DFT results

Si(111), with one H on each top Si atom, then modified (H replaced by F: 0.9 per nm²), recoil ejection of F from the surface, kick along the outward normal to the F atom, which has 1 F-Si bond to the surface and is outermost, 1.15 nm² cell at 0 K, one trajectory after a recoil of 6.639 eV by r²SCAN molecular dynamics -> maximum restoring force on the F atom 3.93 eV/Å, outward normal displacement of F at peak force 0.45 Å, polar angle of the outgoing velocity as the F comes free 1 deg, lateral kinetic energy of the F atom as it clears the surface 0.00 eV, kinetic energy in the slab upon escape of the fluorine atom 0.21 eV, max. displacement in the slab as the F gets clear 0.44 Å